Calculated properties

crystal	space group	case	method	surface formation energy [J/m2]
Ag2Al2TeS3	C2	(11-1) surface	DFT (r2SCAN)	0.45
Mg5In3	Cmmm	(100) surface	r²SCAN+rVV10	0.83
YCrO3	Pnma	(121) surface	DFT (r2SCAN)	1.70
(10-10)-oriented hexagonal Fe3GaGe2 surface	P6/mmm	-	DFT (r2SCAN)	1.63
(20-1)-oriented B-type lutetium oxide surface	-	-	DFT (r2SCAN)	0.96
(112)-oriented tetragonal Zr3TiO8 surface	I-42m	-	DFT (r2SCAN)	1.34
(20-1)-oriented monoclinic Mn3CoB4 surface	Pm	-	DFT (r2SCAN)	2.61
AlB2-type MnB2	P6/mmm	(11-22) surface	DFT (r2SCAN)	1.90
SbAs3Te6	P21/m	(10-2) surface	r²SCAN+rVV10	0.19
Ba3Sn2	P43212	(102) surface	r²SCAN+rVV10	0.60
(0001)-oriented rhombohedral SbSiTe3 surface	R-3	-	r²SCAN+D4	0.12
(211)-oriented orthorhombic Pb3SiO8 surface	Immm	different surface termination	DFT (r2SCAN)	0.81